Computed values

rev-vdW-DF2 run on adlayer of Cp on Ru(101̄5), surface cell area 1.35 nm² (remark: not checked against measurements; lies above a mixture of thinner and denser layers in rev-vdW-DF2) finished: mean formation energy per adsorbate at 3.7 per nm², against CH₄(g) and H₂(g) = 4.15 eV
r2SCAN meta-GGA run on am-In₂O₃, O atom (bonded to 4 In; 3.48 Å from the defect) at interstitial H (charge -1; as H on metal; nearest metals In at 1.9 Å, In at 1.9 Å, In at 2.7 Å, In at 2.7 Å and In at 3.4 Å) (remark: not checked against measurements; a learned potential made the glass; usually not the lowest form at this charge; includes a lasting rearrangement of the glass; without the cell's charged background, about 0.2 eV higher per unit of positive charge; with the core hole its sign may differ) finished: initial-state O 1s core-level shift (CLS) from the mean O binding energy in the defect-free film = 0.28 eV, change in the atom's initial-state O 1s binding energy on introducing the defect = 0.00 eV
r2SCAN+rVV10 run on Lu-substituted GaN in the rocksalt structure (Lu cation-site fraction 4.17%), fully relaxed Ga₄₆Lu₂N₄₈ supercell, one special quasi-random structure finished: Q_Bader(Ga), mean = 1.75 e, Q_Bader(Lu), mean = 2.00 e, Q_Bader(N), mean = -1.76 e
transition-state theory on RPBE//r2SCAN+rVV10 run on clean GaAs(001)-c(4×4)β surface, reaction H2(g) → H* + H* (dissociative adsorption) at the two atoms of one dimer (bare As and bare As), site: central dimer of a block, cell area: 1.28 nm² (remark: r2SCAN+rVV10 missed its lab check on barriers) finished: log10 of the gas-surface reaction rate in s⁻¹ per free site at a reactant gas pressure of 1 Torr and 400 °C = -12.6, log10 of the gas-surface reaction rate in s⁻¹ per free site at a reactant gas pressure of 1 Torr and 550 °C = -9.5, log10 of the gas-surface reaction rate in s⁻¹ per free site at a reactant gas pressure of 1 Torr and 700 °C = -7.4
rev-vdW-DF2//r2SCAN+rVV10 run on clean Si(001)-(2×1) surface with rebonded SB step edges, reaction SiH2Cl2(g) → SiHCl2* + H* (dissociative adsorption) at two neighbouring rebonded atoms at a step's foot (bare Si and bare Si), 4.73 nm² surface cell (remark: r2SCAN+rVV10 missed its lab check on barriers; the steps were kept buckled, though a level form with spins is lower in some methods) finished: Ea from the adsorbed state = 0.24 eV, transition state energy with respect to the isolated reactants = -0.39 eV, overall reaction barrier, maximum energy rise from any state to a subsequent state = 0.24 eV
LAK on r2SCAN geometries run on InP:Te (F-43m, N_Te = 7.3×10²⁰ cm⁻³, 3.7% of P sites), neutral dopants in a periodic supercell, lattice constants fixed at the undoped r2SCAN+rVV10 values, without SOC (remark: not checked against measurements; the sampled k-points may miss some valleys) finished: EF − E_CBM of the pure host at equal electron concentration with a homogeneous compensating background charge = 0.838 eV
B2GP-PLYP-D3(BJ)//ωB97X-D3(BJ) run on the gas-phase dissociative ionization e⁻ + Sn(OtBu) → Sn⁺ + OtBu + 2 e⁻ (remark: not checked against measurements) finished: reaction threshold energy from thermochemistry at 0 K = 10.41 eV
ωB97M-V//ωB97X-D3(BJ) run on gas-phase dissociative electron attachment e⁻ + AsH2(iPr) → AsH(iPr) + H⁻ (remark: not checked against measurements) finished: reaction threshold energy from thermochemistry at 0 K = 2.31 eV
r2SCAN on PBEsol geometries run on Al6Re (space group Cmcm), randomly placed Re vacancies, 6.1 per 100 lattice sites, or 43% of the Re sites (remark: the perfect host distorts too) finished: rough proportion of the projected density of states (PDOS) at the Fermi energy due to aluminum = 60 %, rough proportion of the projected density of states (PDOS) at the Fermi energy due to rhenium = 40 %
ωB97M-V//ωB97X-D3(BJ) run on product-side complex along the gas-phase abstraction path from MoF₅ + SiH₃ to MoF₄ + SiH₃F, triplet spin state (remark: not checked against measurements) finished: ΔH_298 with respect to the isolated reactants = -299.6 kJ mol⁻¹
ωB97X-D3(BJ) run on gaseous B(GeH3)Cl2⁺, doublet, cation of: dichloro(germyl)borane finished: zero-point energy EZP = 0.794 eV, lowest harmonic frequency = 31 cm⁻¹, highest harmonic vibrational frequency = 2278 cm⁻¹
LAK on r2SCAN geometries run on amorphous 2:1:2 indium-gallium-zinc oxide, O atom (bonded to 1 In, 1 Ga and 1 Zn; to 1 In, 1 Ga and 2 Zn without the defect; 3.30 Å from the defect) at interstitial H (charge +1; as a hydroxyl; nearest metals In at 2.5 Å, Ga at 2.7 Å, In at 2.7 Å, In at 2.9 Å and Ga at 2.9 Å) (remark: such values missed their lab check; a learned potential made the glass) finished: ¹⁷O C_Q = 4.65 MHz